DFT results

Cu2MoO5 [#2] | a test of r2SCAN+U's magnetic order (no splitting calculated) (remark: not an altermagnet) | mean altermagnetic splitting in HSE06: 0.000 eV
nickel oxide [#194] | a study of an altermagnet's splitting in HSE06 (with r2SCAN+U's k-mesh correction) (remark: from a coarse k-mesh) | mean altermagnetic splitting in HSE06: 0.100 eV